Calculated properties

r²SCAN+rVV10 run on an α-In2Se3-type monolayer of Al2SeTe2 (Se-Al-Te-Al-Te from the bottom), the polar form is the one with its fourfold metal below, in a form that is polar, but stacked as AbBaC, on its own relaxed lattice (remark: not checked against measurements) finished: relative energy with respect to the polar structure = -9.51 meV per 5-atom cell
rev-vdW-DF2 run on an antiparallel bilayer of H-WTe2 on GaS in AbbA BaB stacking, sites lettered from the bottom, anions in capitals, strained to a common lattice (remark: not checked against measurements) finished: Ev vs. top-surface vacuum level = -4.965 eV, conduction-band minimum (CBM) measured from the upper-surface vacuum level = -3.940 eV